First-principles data

With r2SCAN+rVV10 shifted to the HSE06 gap, we obtain for Ta3TeI3Br4 (space group P3m1) a theoretical absorption edge offset above E_g of 0.00 eV, a photon energy hν at the 10 per micron onset of direct absorption of 1.83 eV, a direct contribution to the absorption coefficient at 589 nm of 1.3 per μm and an ideal PCE at 0.5 μm absorber thickness (direct transitions only) of 32.0 %. Calculations on MgBeSi2As4 (space group I-4) with r2SCAN shifted to the HSE06 gap yield a theoretical absorption edge offset above E_g of 0.50 eV, a photon energy hν at the 10 per micron onset of direct absorption of 2.70 eV, a direct contribution to the absorption coefficient at 589 nm of 0.36 per μm and an ideal PCE at 0.5 μm absorber thickness (direct transitions only) of 15.1 %.